First-principles data

H₂HgNCl [Pmma], +1% uniaxial strain parallel to [010] / SCAN+rVV10 / energy relative to the unstrained cell: 0.276 meV/atom / uniaxial stress, positive in tension: 0.229 GPa
Ge₃Si₆C [Cm], -1.5% uniaxial strain parallel to [001] / BEEF-vdW / energy relative to the unstrained cell: 2.660 meV/atom / uniaxial stress, positive in tension: -2.918 GPa
Tl₂HSeBr [P2₁/m], +2.4% biaxial strain in (001), no Poisson relaxation / PBEsol / energy relative to the unstrained cell: 3.298 meV/atom / mean in-plane stress, positive in tension: 0.768 GPa
CsSrCO₃F [P-6m2], biaxial ε∥ = +1.5%, (11-20) plane / r²SCAN+D3(BJ)-ATM / energy relative to the unstrained cell: 2.216 meV/atom / mean in-plane stress, positive in tension: 1.319 GPa